DFT results

MnBO3 (R-3c, no. 167)
functional: TM
formation energy per atom: -2.08 eV/atom